Computed values

rev-vdW-DF2 gives the reaction Ru(hfac)2(CO)2* → Ru(CF3C(O)CC(CF3)O)(hfac)(CO)2* + H* on Ru(0001) precovered with 23.9 B per nm² (1.59 nm² cell, hfac: hexafluoroacetylacetonate) (remark: this method missed its lab check on clean surfaces' barriers; the barrier may be too high, as the path starts above the reactants' lowest state; the search may have missed a lower arrangement of the layer) an ETS − EIS, with the adsorbed reactant as initial state of 1.35 eV and a saddle-point energy with respect to the gaseous reactant of 0.16 eV. RPBE on rescaled rev-vdW-DF2 geometries gives Ge in place of one Ti atom 5.1 Å below the Si/Ti-terminated Ti5Si3(0001) surface (Ge relaxes off the site) (remark: the same calculation in rev-vdW-DF2 missed its lab check on pure metals) an E_sub (Ge replacing Ti, solid Ge and Ti as references) of 2.41 eV.